[r2SCAN on HSE06 geometries] h-BN (space group P63/mmc), O on N's site next to a vacancy of B, at the measured lattice, charge -1, spin 1/2, about C2v symmetry, nucleus: B with 3 N at 1.43 to 1.45 Å, 3.77 Å from the atom with the most spin, mean of 2 alike (remark: in a test radical the isotropic part was over 25% off the all-electron value): a_iso(¹¹B) = 2.18 MHz, b(¹¹B) (A∥ = a + 2b) = 0.57 MHz